DFT results

Calculations on Ni6ZnGa8 (space group R-3) with MACE-MPA-0 (machine-learned potential) yield a shear modulus (Hill average) of 62.25 GPa, a Young's modulus (Hill average) of 159.4 GPa, an elastic constant C11 of 194.0 GPa, an elastic constant C12 of 78.66 GPa, an elastic constant C13 of 69.63 GPa and an elastic constant C33 of 272.4 GPa.
Calculations on Cu3Al2InSe6 (space group C2) with PET-MAD-S 1.6+D3(BJ) (machine-learned potential) yield a shear modulus (Hill average) of 17.10 GPa, a Young's modulus (Hill average) of 43.05 GPa, a highest zone-centre vibration of the computed cell of 381.2 cm⁻¹, an energy of mixing from CuAlSe2 and CuInSe2 in the P-4m2 structure of -5.232 meV/atom and a Poisson's ratio (Hill average) of 0.259.
Calculations on Ti3Ag3S8 (space group R-3m) with PET-MAD-S 1.6 (machine-learned potential) yield a shear modulus (Hill average) of 12.65 GPa, a Young's modulus (Hill average) of 35.95 GPa, an elastic constant C11 of 109.2 GPa, an elastic constant C12 of 55.26 GPa, an elastic constant C13 of 61.24 GPa and an elastic constant C33 of 105.3 GPa.
With r2SCAN meta-GGA, we obtain for CuAg3Bi2O6 (space group Pc) a shear modulus (Hill average) of 23.39 GPa, a Young's modulus (Hill average) of 64.95 GPa, a highest zone-centre vibration of the computed cell of 595.2 cm⁻¹, a Poisson's ratio (Hill average) of 0.389, a longitudinal speed of sound in a polycrystal of 3.898 km/s and a transverse speed of sound in a polycrystal of 1.665 km/s.
Calculations on Fe5Si2Ge (space group I4/mmm) with MACE-MPA-0 (machine-learned potential) yield a shear modulus (Hill average) of 107.4 GPa, a Young's modulus (Hill average) of 277.3 GPa, a highest zone-centre vibration of the computed cell of 339.4 cm⁻¹, an energy of mixing from Fe5Si3 and Fe5Ge3 in the Im-3m structure of 17.77 meV/atom, a Poisson's ratio (Hill average) of 0.291 and a longitudinal speed of sound in a polycrystal of 6.896 km/s.
Calculations on MgSc4Ag (space group P4/mmm) with PET-OMat-S (machine-learned potential) yield a shear modulus (Hill average) of 24.05 GPa, a Young's modulus (Hill average) of 62.78 GPa, an elastic constant C11 of 83.55 GPa, an elastic constant C12 of 31.20 GPa, an elastic constant C13 of 47.27 GPa and an elastic constant C33 of 64.52 GPa.
With PET-OMat-S (machine-learned potential), we obtain for In4Sn4Bi3Sb (space group P-43m) a shear modulus (Hill average) of 9.06 GPa, a Young's modulus (Hill average) of 24.99 GPa, a highest zone-centre vibration of the computed cell of 114.9 cm⁻¹, an energy of mixing from InSnBi and InSnSb in the F-43m structure of 4.516 meV/atom, a Poisson's ratio (Hill average) of 0.379 and a longitudinal speed of sound in a polycrystal of 2.625 km/s.
With MACE-MPA-0 (machine-learned potential), we obtain for Mn2Te3 (space group P63/mcm) a shear modulus (Hill average) of 23.44 GPa, a Young's modulus (Hill average) of 58.04 GPa, an elastic constant C11 of 67.95 GPa, an elastic constant C12 of 19.99 GPa, an elastic constant C13 of 25.20 GPa and an elastic constant C33 of 56.16 GPa.
With PET-MAD-S 1.6 (machine-learned potential), we obtain for Ag3Cu2Al3 (space group P3m1) a shear modulus (Hill average) of 36.20 GPa, a Young's modulus (Hill average) of 97.07 GPa, an elastic constant C11 of 148.5 GPa, an elastic constant C12 of 80.15 GPa, an elastic constant C13 of 73.12 GPa and an elastic constant C33 of 164.2 GPa.
Calculations on Cu8SnGe (space group P422) with r2SCAN meta-GGA (remark: doubtful) yield a shear modulus (Hill average) of 26.59 GPa, a Poisson's ratio (Hill average) of 0.397, a longitudinal speed of sound in a polycrystal of 4.343 km/s, a transverse speed of sound in a polycrystal of 1.794 km/s and an elastic Debye temperature of 250.4 K.
Calculations on Ti3Co2Ga3 (space group P-62m) with PET-OMat-S (machine-learned potential) yield a shear modulus (Hill average) of 72.29 GPa, a Young's modulus (Hill average) of 182.9 GPa, an elastic constant C11 of 225.5 GPa, an elastic constant C12 of 91.00 GPa, an elastic constant C13 of 90.88 GPa and an elastic constant C33 of 179.8 GPa.
With MACE-MPA-0 (machine-learned potential), we obtain for Mn6CoNiP8 (space group Cm) a shear modulus (Hill average) of 127.5 GPa, a Young's modulus (Hill average) of 312.8 GPa, a highest zone-centre vibration of the computed cell of 345.8 cm⁻¹, an energy of mixing from Mn3NiP4 and Mn3CoP4 in the Pm structure of 0.729 meV/atom, a Poisson's ratio (Hill average) of 0.227 and a longitudinal speed of sound in a polycrystal of 7.542 km/s.